DFT results

## fluorinated (-111) facet of m-HfO2 carrying 18.3 F per square nanometre, reaction Hf(NMe2)2* + F* + HNMe2(g) → Hf(NMe2)3* + HF(g) at a top Hf atom (originally bonded to 6 F; already out on the surface, 6.3 Å from its lattice site), reconstructed surface, 1.31 nm² cell
rev-vdW-DF2//r2SCAN+rVV10 results
remark: not checked against measurements; includes a rearrangement of the surface; the last uptake includes an O atom's return to its site; the surface has many rebuilt forms, and lower ones may exist; the surface is metastable, as it has a lower form
ligand-uptake reaction energy: 1.16 eV

## α-AlF3(01-12) (CN = 5 site), reaction Al(tfac)2* + F* + Htfac(g) → Al(tfac)3* + HF(g) (tfac = trifluoroacetylacetonate) at a top Al atom (originally bonded to 5 F), 1.92 nm^2 surface supercell
ωB97M-V//r2SCAN+rVV10 results
remark: not checked against measurements; a state may be metastable; crowded by its periodic images
ligand-uptake reaction energy: 1.20 eV